orthorhombic AgCu<sub>2</sub> in Cmcm, orthorhombic, +3% shear strain between [100] and [010]; HSE; N(E) within ~0.2 eV of E<sub>F</sub>: 0.244 states/eV per atom; energy relative to the unstrained structure: 1.496 meV atom⁻¹; shearing stress: 1.251 GPa
trigonal Mo<sub>2</sub>Ru<sub>3</sub> in P3m1, trigonal; LDA; N(E) within ~0.2 eV of E<sub>F</sub>: 0.929 states/eV per atom
Al5N2As3 in R3m; r²SCAN; N(E) within ~0.2 eV of E<sub>F</sub>: 0.042 states/eV per atom
tetragonal BaAuP in I-4m2, tetragonal, on the lattice of SrAuP; GGA-PBEsol; N(E) within ~0.2 eV of E<sub>F</sub>: 0.174 states/eV per atom; Voigt–Reuss–Hill shear modulus: 41.18 GPa; Hill Young's modulus E<sub>H</sub>: 108.8 GPa; elastic stiffness c11: 151.2 GPa; elastic stiffness c12: 78.78 GPa; elastic stiffness c13: 69.09 GPa
cubic LiBa<sub>2</sub>RuO<sub>6</sub> in Fm-3m, cubic; WC; N(E) within ~0.2 eV of E<sub>F</sub>: 0.542 states/eV per atom
tetragonal Y<sub>2</sub>Hg<sub>2</sub>In in P4/mbm, tetragonal, -1.5% biaxial strain in the (100) plane; MS-B86bl; N(E) within ~0.2 eV of E<sub>F</sub>: 0.609 states/eV per atom
monoclinic WHf<sub>2</sub>Se<sub>3</sub>Te<sub>3</sub> in Cm, monoclinic, at 4 GPa; HSE; N(E) within ~0.2 eV of E<sub>F</sub>: 0.345 states/eV per atom
monoclinic Sc<sub>3</sub>CuPd in P2/m, monoclinic; vdW-DF3-opt2; N(E) within ~0.2 eV of E<sub>F</sub>: 1.028 states/eV per atom
monoclinic antimony phosphide (SbP) in C2/m, monoclinic, at 2 GPa; HSE; N(E) within ~0.2 eV of E<sub>F</sub>: 0.165 states/eV per atom; ⟨v<sub>F</sub>⟩: 14.25 10⁵ m/s
Al4N2AsSb in P3m1; LDA; N(E) within ~0.2 eV of E<sub>F</sub>: 0.215 states/eV per atom
rhombohedral Ge<sub>2</sub>Se<sub>3</sub> in R-3, rhombohedral; vdW-DF2; N(E) within ~0.2 eV of E<sub>F</sub>: 0.655 states/eV per atom
tetragonal Zr<sub>6</sub>IrCo in I4/mmm, tetragonal; GGA-PBEsol; N(E) within ~0.2 eV of E<sub>F</sub>: 0.914 states/eV per atom; DOS spin polarization near E<sub>F</sub>: -12.73 %; highest spin magnetic moment among all atomic sites: 0.962 Bohr magnetons
tetragonal Mn<sub>4</sub>ZrFe<sub>5</sub> in P4/mmm, tetragonal, at 6 GPa; GGA-PBEsol; N(E) within ~0.2 eV of E<sub>F</sub>: 1.250 states/eV per atom; DOS spin polarization near E<sub>F</sub>: 46.20 %; Voigt–Reuss–Hill shear modulus: 83.28 GPa; Hill Young's modulus E<sub>H</sub>: 225.2 GPa; elastic stiffness c11: 311.2 GPa; elastic stiffness c12: 230.1 GPa
rhombohedral Ca<sub>4</sub>Ag<sub>3</sub>Ge in R-3m, rhombohedral, at 4.5 GPa; GGA-PBEsol; N(E) within ~0.2 eV of E<sub>F</sub>: 0.407 states/eV per atom
orthorhombic Ir<sub>5</sub>Ni in Amm2, orthorhombic, at 2 GPa; v2-sregTM; N(E) within ~0.2 eV of E<sub>F</sub>: 1.352 states/eV per atom
LiY2Cu2 in P4/mbm; HISS (remark: doubtful); N(E) within ~0.2 eV of E<sub>F</sub>: 0.732 states/eV per atom
infinite-layer SrCuO2 in P4/mmm; vdW-DF; N(E) within ~0.2 eV of E<sub>F</sub>: 0.206 states/eV per atom; ⟨v<sub>F</sub>⟩: 6.105 10⁵ m/s
orthorhombic SrAg<sub>2</sub>Pt in Cmcm, orthorhombic, on the lattice of SrMg2Pt; LDA; N(E) within ~0.2 eV of E<sub>F</sub>: 0.334 states/eV per atom
trigonal CdSnS in P3m1, trigonal, +1.2% biaxial strain in the (0001) plane; HSE; N(E) within ~0.2 eV of E<sub>F</sub>: 0.266 states/eV per atom; ⟨v<sub>F</sub>⟩: 7.745 10⁵ m/s
Sb2InSn in P4/mmm; HSE (remark: doubtful: the k-mesh, or the interpolation on it, may be too coarse); N(E) within ~0.2 eV of E<sub>F</sub>: 0.471 states/eV per atom; ⟨v<sub>F</sub>⟩: 8.864 10⁵ m/s
Ge2Al2S5 in P-3m1; LDA (VWN); N(E) within ~0.2 eV of E<sub>F</sub>: 0.057 states/eV per atom
YPt2Sn in P63/mmc, +3% uniaxial strain along [1-100]; GGA-PBEsol; N(E) within ~0.2 eV of E<sub>F</sub>: 0.458 states/eV per atom; energy relative to the unstrained structure: 7.790 meV atom⁻¹; uniaxial stress (tension positive): 4.082 GPa
trigonal Hf<sub>3</sub>S<sub>2</sub>Se<sub>2</sub>Te<sub>2</sub> in P3m1, trigonal, +1.8% shear strain between [1-100] and [0001]; rev-vdW-DF2; N(E) within ~0.2 eV of E<sub>F</sub>: 0.244 states/eV per atom; energy relative to the unstrained structure: 0.281 meV atom⁻¹; shearing stress: 0.193 GPa
tetragonal Ta<sub>3</sub>Co<sub>4</sub>Al in P4/mmm, tetragonal; MS0; N(E) within ~0.2 eV of E<sub>F</sub>: 0.422 states/eV per atom
tetragonal HfTaGe in I4/mmm, tetragonal; SCAN+rVV10; N(E) within ~0.2 eV of E<sub>F</sub>: 0.421 states/eV per atom
tetragonal NiAgGa<sub>4</sub> in P4/mmm, tetragonal; LDA; N(E) within ~0.2 eV of E<sub>F</sub>: 0.367 states/eV per atom
CeGaO3 in Pm-3m; LDA; N(E) within ~0.2 eV of E<sub>F</sub>: 1.963 states/eV per atom; DOS spin polarization near E<sub>F</sub>: 100 %; highest spin magnetic moment among all atomic sites: 0.955 Bohr magnetons
orthorhombic scandium disilicide (ScSi<sub>2</sub>) in Cmcm, orthorhombic, +3% shear strain between [010] and [100]; vdW-DF3-opt2; N(E) within ~0.2 eV of E<sub>F</sub>: 0.390 states/eV per atom
NaGaTe2 in R-3m; GGA-PBEsol; N(E) within ~0.2 eV of E<sub>F</sub>: 0.309 states/eV per atom; ⟨v<sub>F</sub>⟩: 4.746 10⁵ m/s
hexagonal Mn<sub>3</sub>Ge in P6<sub>3</sub>/mmc, hexagonal; HSE; N(E) within ~0.2 eV of E<sub>F</sub>: 0.375 states/eV per atom; DOS spin polarization near E<sub>F</sub>: -5.97 %; highest spin magnetic moment among all atomic sites: 3.388 Bohr magnetons [observed: ordered moment 2.4 μB (D0_19, for Mn, 77 K, composition Mn3.4Ge)]
tetragonal ZnScBi in P4/nmm, tetragonal; vdW-DF2; N(E) within ~0.2 eV of E<sub>F</sub>: 0.415 states/eV per atom
cubic NdMg<sub>2</sub>La in Fm-3m, cubic; r²SCAN (remark: not the ground state); N(E) within ~0.2 eV of E<sub>F</sub>: 2.807 states/eV per atom; ⟨v<sub>F</sub>⟩: 1.277 10⁵ m/s; DOS spin polarization near E<sub>F</sub>: 72.02 %; highest spin magnetic moment among all atomic sites: 3.254 Bohr magnetons